Calculated properties

Formula  System  Functional  Remark  Change in s-orbital occupation in the atomic sphere relative to the same atom in the defect-free structure
Ga2O3 (amorphous)  Ga atom (with a share of the trapped electrons; neighbours O at 1.88, 1.96, 1.97 and 2.18 Å; nearest metal Ga at 2.41 Å; 3.43 Å from the defect) at interstitial H (charge -1; as a hydroxyl; nearest metals Ga at 2.2 Å, Ga at 2.7 Å, Ga at 3.0 Å, Ga at 3.2 Å and Ga at 3.3 Å)  r²SCAN  a learned potential made the glass; metals trap two of the electrons, and in HSE06 such forms are almost never as stable as charge +1; includes a lasting rearrangement of the glass  0.13
amorphous indium-gallium oxide (1:2 In:Ga)  In atom (with a share of the trapped electrons; neighbours O at 2.11, 2.14 and 2.20 Å; nearest metal Ga at 2.69 Å; 3.51 Å from the defect) at interstitial H (charge -1; as a hydroxyl; nearest metals Ga at 2.5 Å, In at 2.6 Å, Ga at 2.6 Å, In at 2.8 Å and Ga at 2.9 Å)  r²SCAN  a learned potential made the glass; metals trap two of the electrons, and in HSE06 such forms are almost never as stable as charge +1; includes a lasting rearrangement of the glass  0.15
non-crystalline In–Ga–Zn oxide with [In]:[Ga]:[Zn] = 4:1:1  In atom (with a share of the trapped electrons; neighbours O at 2.21, 2.28, 2.32, 2.33 and 2.36 Å; nearest metal Ga at 3.23 Å; 1.97 Å from the defect) at an O vacancy (charge 0; the missing O was bonded to 3 In and 1 Zn; nearest metals In at 1.9 Å, In at 2.0 Å, In at 2.4 Å, Zn at 2.7 Å and Ga at 3.6 Å)  r²SCAN  a learned potential made the glass; it may ionize in a larger cell  0.12
non-crystalline In–Ga–Zn oxide with [In]:[Ga]:[Zn] = 5:1:6  In atom (with a share of the trapped electrons; neighbours O at 2.09, 2.17, 2.19 and 2.38 Å; nearest metal In at 2.78 Å; 2.77 Å from the defect) at interstitial H (charge -1; as a hydroxyl; nearest metals Zn at 2.4 Å, In at 2.6 Å, In at 2.8 Å, In at 2.9 Å and In at 3.1 Å)  r²SCAN  a learned potential made the glass; metals trap two of the electrons, and in HSE06 such forms are almost never as stable as charge +1; includes a lasting rearrangement of the glass  0.11
amorphous InGaZnO4 (cooled at 270 K/ps)  Zn atom (with a share of the trapped electrons; neighbours O at 1.84 and 1.98 Å; nearest metal Ga at 2.45 Å; 1.33 Å from the defect) at an O vacancy (charge 0; the missing O was bonded to 1 In, 1 Ga and 1 Zn; nearest metals Zn at 1.3 Å, Ga at 2.0 Å, In at 2.4 Å, Ga at 3.2 Å and Ga at 3.5 Å)  r²SCAN  a learned potential made the glass  0.07
amorphous gallium-zinc oxide (5:1 Ga:Zn)  Ga atom (with a share of the trapped electrons; neighbours O at 1.97, 1.98, 1.99 and 2.05 Å; nearest metal Ga at 2.64 Å; 1.64 Å from the defect) at an O vacancy (charge 0; the missing O was bonded to 3 Ga; nearest metals Ga at 1.6 Å, Ga at 1.6 Å, Ga at 2.3 Å, Ga at 3.3 Å and Ga at 3.7 Å)  r²SCAN  a learned potential made the glass  0.07
amorphous In-Ga-Zn oxide (In:Ga:Zn = 2:1:2)  In atom (with a share of the trapped electrons; neighbours O at 2.11, 2.18, 2.34 and 2.39 Å; nearest metal Ga at 2.70 Å; 2.01 Å from the defect) at an O vacancy (charge 0; the missing O was bonded to 3 In and 1 Ga; nearest metals Ga at 1.8 Å, In at 2.0 Å, In at 2.4 Å, In at 2.5 Å and Ga at 3.5 Å)  r²SCAN  a learned potential made the glass  0.12
amorphous In-Zn oxide (In:Zn = 5:1)  In atom (with a share of the trapped electrons; neighbours O at 2.14, 2.16, 2.20 and 2.34 Å; nearest metal In at 3.08 Å; 3.84 Å from the defect) at interstitial H (charge -1; as a hydroxyl; nearest metals In at 2.7 Å, In at 2.8 Å, In at 2.8 Å, In at 2.8 Å and In at 2.9 Å)  r²SCAN  a learned potential made the glass; metals trap two of the electrons, and in HSE06 such forms are almost never as stable as charge +1; includes a lasting rearrangement of the glass  0.11
amorphous indium-zinc oxide (1:3 In:Zn)  In atom (with a share of the trapped electrons; neighbours O at 2.13, 2.24 and 2.26 Å; nearest metal Zn at 2.66 Å; 2.48 Å from the defect) at interstitial H (charge -1; as a hydroxyl; nearest metals Zn at 2.4 Å, Zn at 2.4 Å, In at 2.5 Å, In at 2.6 Å and Zn at 3.4 Å)  r²SCAN  a learned potential made the glass; it may ionize in a larger cell; metals trap two of the electrons, and in HSE06 such forms are almost never as stable as charge +1  0.22
non-crystalline In–Ga–Zn oxide with [In]:[Ga]:[Zn] = 4:2:3  Zn atom (with a share of the trapped electrons; neighbours O at 1.92, 2.01 and 2.09 Å; nearest metal In at 2.65 Å; 4.87 Å from the defect) at interstitial H (charge -1; as a hydroxyl; nearest metals In at 2.6 Å, In at 2.8 Å, Zn at 2.8 Å, In at 2.9 Å and Zn at 3.0 Å)  r²SCAN  a learned potential made the glass; it may ionize in a larger cell; metals trap two of the electrons, and in HSE06 such forms are almost never as stable as charge +1  0.09
non-crystalline In–Ga–Zn oxide with [In]:[Ga]:[Zn] = 1:3:6  Ga atom (with a share of the trapped electrons; neighbours O at 1.82, 1.87 and 1.93 Å; nearest metal Ga at 2.34 Å; 4.9 Å from the defect) at interstitial H (charge -1; as a hydroxyl; nearest metals Ga at 2.4 Å, Zn at 2.5 Å, Zn at 2.6 Å, Zn at 2.7 Å and Ga at 2.9 Å)  r²SCAN  a learned potential made the glass; metals trap two of the electrons, and in HSE06 such forms are almost never as stable as charge +1; includes a lasting rearrangement of the glass  0.07
non-crystalline In–Ga–Zn oxide with [In]:[Ga]:[Zn] = 3:1:1  In atom (with a share of the trapped electrons; neighbours O at 2.13, 2.14, 2.18 and 2.22 Å; nearest metal In at 3.24 Å; 1.91 Å from the defect) at an O vacancy (charge 0; the missing O was bonded to 3 In; nearest metals In at 1.9 Å, In at 1.9 Å, In at 2.0 Å, Ga at 3.5 Å and In at 3.8 Å)  r²SCAN  a learned potential made the glass  0.06